{"formula": "GaAlIn₄As₄Sb₂", "sg": "P3m1", "case": "ε_[11̄00] = -1.6%, uniaxial", "xc": "DFT-PBEsol", "energy relative to the unstrained cell [meV/atom]": 1.414, "uniaxial stress, positive in tension [GPa]": -1.079}
{"formula": "CoNi4Si10", "sg": "R-3m", "xc": "DFT (LDA)", "lattice constant a [Å]": 3.772, "lattice constant c [Å]": 46.21, "density [g/cm³]": 5.027, "mean distance to the nearest neighbour [Å]": 2.291, "shortest distance from Ni to its first shell of neighbours [Å]": 2.296, "longest distance from Ni to its first shell of neighbours [Å]": 2.359}
{"formula": "GeSb₂Se₂Te₂", "case": "nanosheet, in-plane uniaxial ε = +1%, ⊥ shortest lattice translation", "xc": "DFT-r2SCAN", "electron effective mass [electron masses]": 0.17}
{"formula": "Hg₂Zn₂SeSTe₂", "sg": "Pmm2", "xc": "SevenNet-0 (machine-learned potential)", "bulk modulus [GPa]": 44}